At the r2SCANh level, RbCrVCl6 in P-31c (+1.5% biaxial strain in the (0001) plane, other dimensions held) shows a calculated band gap of 1.59 eV.

At the GW (G0W0@r2SCAN) level, MgSe₂Zn in Cm, #8 (Pm order) shows a calculated band gap of 3.13 eV.

At the GGA-PBEsol level, Ag₂BrI₃Pt in Amm2, #38 (on the lattice of K2PtI3Br) shows a calculated band gap of 0.00 eV.

According to mBEEF, NiRuZr₂ in Pmc2₁, #26 (remark: doubtful: it includes the strain energy of another functional's geometry) has a formation energy of -0.53 eV per atom.

According to GGA-PBEsol, LaPd₆Sb in P4/mmm, #123 has a volume of 16.9 Å³ per atom.

At the r2SCAN meta-GGA level, GeRh₅ in C2/m, #12 shows a lattice constant a of 4.667 Å, a lattice constant b of 8.121 Å, a lattice constant c of 4.639 Å, a density of 11.76 g/cm³, a mean distance to the nearest neighbour of 2.674 Å and a β of the conventional cell of 109.4 °.

At the GGA-PBEsol level, AlN₃W in Pmc2₁, #26 shows a density of 6.788 g/cm³, a mean distance to the nearest neighbour of 1.881 Å, a lattice constant a of 3.101 Å, a lattice constant c of 5.480 Å and a mean distance from the Al site to its 8 nearest neighbours of 2.422 Å.

According to CHGNet 0.3.0 (machine-learned potential), CrO₆Te in P4/mmm, #123 (remark: without LO-TO splitting) has a highest zone-center phonon frequency of 802 cm⁻¹.

According to GGA-PBEsol, TiPtGe2 in Pmc21 (+3% uniaxial strain along [010], other dimensions held) has a density of states within about 0.2 eV of the Fermi level of 0.611 states/eV per atom, an energy relative to the unstrained cell of 9.290 meV/atom and a uniaxial stress, positive in tension of 6.209 GPa.

According to GGA-PBEsol, MgSe₂Te₃Zn₄ in R3m, #160 (+2% uniaxial strain along [11-20]) has a volume of 26.8 Å³ per atom.

According to DFT-LDA, CO₂ (carbon dioxide) in P4₂/mnm, #136 (started as P42/mnm) (remark: doubtful: it includes the strain energy of another functional's geometry) has a formation energy of -1.41 eV per atom.

At the r2SCAN meta-GGA level, AgAu₃In₃Pd₂ in P6̄2m, #189 (at 2.5 GPa) (remark: doubtful) shows a density of states within about 0.2 eV of the Fermi level of 0.303 states/eV per atom.

At the DFT-LDA level, Mo₃Ti in Immm, #71 shows a density of states within about 0.2 eV of the Fermi level of 0.661 states/eV per atom and a mean Fermi velocity of 5.175 10⁵ m/s.

At the GGA-PBEsol level, cubic perovskite thallium manganese trifluoride (+2% uniaxial strain along [001], other dimensions held) shows a net magnetic moment of 0.00 μB per atom.

According to GGA-PBEsol, Ca₃N₃Nb in Cmcm, #63 (remark: doubtful) has a static dielectric constant of 20.3.

At the DFT-LDA level, H₆IrLa in R3̄m, #166 shows a mean electron effective mass of 0.56 electron masses.

At the TM level, LiMgIr8Zn2Ga4 in I4/mmm shows a calculated band gap of 0.00 eV.

According to PET-MAD-S 1.6 (machine-learned potential), MgPb₂Te₄Zn in Pm, #6 has a volume of 38.0 Å³ per atom.

According to PBEsol+DMFT, Fe₃B (triiron boride) in Pnma, #62 (+1.5% uniaxial strain along [001]) has a calculated band gap of 0.00 eV.

At the rev-vdW-DF2 level, H4PdO2I2 in Pmna (at 2.5 GPa) shows an onset of strong absorption (10 per μm) of 0.691 eV, a reflectance at 589 nm of 29.61 %, a refractive index at 589 nm of 2.585, an extinction coefficient at 589 nm of 1.356, a refractive index at 193 nm of 2.382 and an extinction coefficient at 193 nm of 1.170.

At the DFT-LDA level, Al₂La₈S₃Sb₂Se in C2/m, #12 shows a density of states within about 0.4 eV of the Fermi level of 0.526 states/eV per atom.

According to HSE06 hybrid DFT, K2PbBr6 in I4/m has an onset of strong absorption (10 per μm) of 2.494 eV, a reflectance at 589 nm of 14.09 %, a refractive index at 589 nm of 2.185, an extinction coefficient at 589 nm of 0.171, a refractive index at 193 nm of 2.277 and an extinction coefficient at 193 nm of 0.122.

According to GGA-PBEsol, NiRh in I4₁/amd, #141 has a density of states within about 0.2 eV of the Fermi level of 1.614 states/eV per atom and a mean Fermi velocity of 2.579 10⁵ m/s.

According to GGA-PBEsol, C₇Si₅ in Pm, #6 has a density of states within about 0.4 eV of the Fermi level of 0.165 states/eV per atom.

According to GGA-PBEsol, AuF₆GaNa₂ in C2/m, #12 (+0.5% biaxial strain in the (100) plane) has an energy relative to the unstrained cell of -0.038 meV/atom and a mean in-plane stress, positive in tension of 0.234 GPa.

According to r2SCAN meta-GGA, Ag₅Li₃ in P4/mmm, #123 has a density of states within about 0.2 eV of the Fermi level of 0.321 states/eV per atom.

According to MACE-MPA-0 (machine-learned potential), AlCuZr in Imma, #74 has a volume of 16.3 Å³ per atom.

At the GGA-PBEsol level, FePb₂Rh₄Zn in P4/mmm, #123 (remark: without LO-TO splitting) shows a highest zone-center phonon frequency of 203 cm⁻¹.

According to HSE06 hybrid DFT, MoPt₂S₄Se₂ in P6̄m2, #187 has a density of states within about 0.2 eV of the Fermi level of 0.275 states/eV per atom.

According to AM05, CdHgSSe in P3m1, #156 has a lowest optical phonon at the zone centre (negative if imaginary) of 30.20 cm⁻¹.

At the r2SCAN meta-GGA level, Lu2CuO4 in I4/mmm shows a volume of 11.8 Å³ per atom.

According to BEEF-vdW, Cd₅MgS₄Te₂ in P3m1, #156 has a bulk modulus of 42 GPa.